Computed values

Experimentally, RbI (Fm-3m) has a bulk modulus of 10.49 GPa (NaCl structure, ultrasonic). At the r2SCAN+rVV10 level, rock-salt RbI (Fm-3m) shows a bulk modulus K of 13 GPa.
According to HSEsol, PdCrO2 (R-3m) has a bulk modulus K of 209 GPa.
In the lab, CaSe (Fm-3m) shows a bulk modulus of 51 GPa. According to SCAN, rock-salt CaSe (Fm-3m) has a bulk modulus K of 53 GPa.
When ZnTe (F-43m) is measured, the bulk modulus is 50.9 GPa. According to vdW-DF3-opt2, ZnTe (zinc telluride) (F-43m) has a bulk modulus K of 47 GPa.